[DD-RSH-CAM] monoclinic BiSbTe₃ [P2/m], substitutional Pd impurity at the Sb site (PdSb), chemically ordered alloy: shortest Pd–Te bond length, q = -1 = 2.68 angstrom, Pd off-site displacement, q = -1 = 0.26 angstrom, shortest Pd–Te bond length, q = -3 = 2.64 angstrom, Pd off-site displacement, q = -3 = 1.63 angstrom